DFT results

According to DFT-r2SCAN, vanadium on the gallium site in β-gallia in C2/m (Ga_oct site, defect charge +2) has a distance from V to O (the 5th to 6th nearest O) of 2.10 Å and a stretching force constant between V and O (the 5th to 6th nearest O) of -0.7 eV/Å².